bond-breaking step that turns adsorbed AlH(CH₃)₂Br into adsorbed AlH(CH₃)₂ plus bromine adatom on Al/Sc-terminated Al₃Sc(111) | optB88-vdW//rev-vdW-DF2 (remark: this method puts whole depositions too far uphill) | reaction energy with each species adsorbed separately: -0.10 eV
amorphous Ta2O5, reaction Ta-O + NH3 → Ta-NH2 + H-O of one molecule with one Ta-O bond, lowest found in a search over such bonds | rev-vdW-DF2 on r²SCAN+rVV10 geometries (remark: the same calculation in r2SCAN+rVV10 missed its lab check on reaction energies; a learned potential made the glass; the search is unsure in glasses with a metal; the attacked bond doesn't fully break) | product-state energy with the free molecule plus empty glass as the zero of energy (negative = more stable): -0.39 eV